| Crystal | Case | Functional | Remark | Result |
|---|---|---|---|---|
| low-density amorphous InGaZnO4 (4.75 g/cm³) | Ga atom (bonded to 4 O; 3.32 Å from the defect) at interstitial H (charge -1; as H on metal; nearest metals Zn at 1.7 Å, In at 2.2 Å, In at 2.2 Å, Ga at 2.9 Å and In at 3.3 Å) | LAK on r2SCAN geometries | such values missed their lab check; a learned potential made the glass; usually not the lowest form at this charge; includes a lasting rearrangement of the glass | ⁷¹Ga quadrupolar coupling constant C_Q 8.6 MHz |
| amorphous In-Ga oxide (In:Ga = 1:5) | Ga atom (bonded to 4 O; 3.45 Å from the defect) at interstitial H (charge -1; as a hydroxyl; nearest metals Ga at 2.5 Å, In at 2.5 Å, Ga at 2.5 Å, Ga at 2.8 Å and In at 2.9 Å) | HSE06 on r2SCAN geometries | such values missed their lab check; a learned potential made the glass; metals trap two of the electrons, and in HSE06 such forms are almost never as stable as charge +1 | ⁷¹Ga quadrupolar coupling constant C_Q 15.9 MHz |
| a-In–Ga–Zn–O with cation ratio In:Ga:Zn = 1:2:1 | Ga atom (bonded to 6 O; 3.81 Å from the defect) at an O vacancy holding one H (charge -1; as H on metal; the missing O was bonded to 3 Ga; nearest metals Ga at 1.4 Å, Zn at 2.0 Å, Ga at 2.3 Å, Zn at 3.0 Å and Ga at 3.2 Å) | HSE06 on r2SCAN geometries | such values missed their lab check; a learned potential made the glass; metals trap two of the electrons, and in HSE06 such forms are almost never as stable as charge +1 | ⁷¹Ga quadrupolar coupling constant C_Q 18.7 MHz |
| a-In–Ga–Zn–O with cation ratio In:Ga:Zn = 2:2:1 | Ga atom (bonded to 5 O at 1.86 to 2.13 Å) (the higher in coupling of 2 such), quenched sample no. 5, free of defects | HSE06 on r2SCAN geometries | such values missed their lab check; a learned potential made the glass | ⁷¹Ga quadrupolar coupling constant C_Q 12.6 MHz |
| amorphous Ga-Zn oxide (Ga:Zn = 5:1) | Ga atom (bonded to 4 O; to 5 O without the defect; 3.94 Å from the defect) at an O vacancy (charge 0; the missing O was bonded to 2 Ga and 2 Zn; nearest metals Zn at 1.6 Å, Ga at 1.6 Å, Zn at 2.2 Å, Ga at 2.3 Å and Ga at 3.2 Å) | DFT-r2SCAN | such values missed their lab check; a learned potential made the glass | ⁷¹Ga quadrupolar coupling constant C_Q 19.9 MHz; EFG asymmetry parameter η 0.51 |
| amorphous Ga2O3 | Ga atom (bonded to 4 O and 1 H; to 5 O without the defect; 1.86 Å from the defect) at an O vacancy holding one H (charge -1; as H on metal; the missing O was bonded to 4 Ga; nearest metals Ga at 1.9 Å, Ga at 2.1 Å, Ga at 2.2 Å, Ga at 2.3 Å and Ga at 3.2 Å) | LAK on r2SCAN geometries | such values missed their lab check; a learned potential made the glass; metals trap two of the electrons, and in HSE06 such forms are almost never as stable as charge +1; the sign means little, as η is near 1 | ⁷¹Ga quadrupolar coupling constant C_Q 7.8 MHz |
| a-In–Ga–Zn–O with cation ratio In:Ga:Zn = 1:3:2 | Ga atom (bonded to 4 O at 1.82 to 1.86 Å), quenched sample no. 5, free of defects | DFT-r2SCAN | such values missed their lab check; a learned potential made the glass | ⁷¹Ga quadrupolar coupling constant C_Q 16.3 MHz; EFG asymmetry parameter η 0.69 |
| a-In–Ga–Zn–O with cation ratio In:Ga:Zn = 1:4:1 | Ga atom (bonded to 4 O; 2.92 Å from the defect) at interstitial H (charge -1; as H on metal; nearest metals Ga at 1.5 Å, Zn at 1.7 Å, Ga at 2.9 Å, Ga at 3.3 Å and Ga at 3.4 Å) | DFT-r2SCAN | such values missed their lab check; a learned potential made the glass; usually not the lowest form at this charge | ⁷¹Ga quadrupolar coupling constant C_Q -7.8 MHz; EFG asymmetry parameter η 0.53 |